First-principles data

PBEsol gives a neutral lanthanum vacancy in LuLaO2 [R-3m, rhombohedral] (28-atom cell) a D(E) averaged from about 0.4 eV below to about 0.4 eV above E_F of 0.304 states/eV per atom.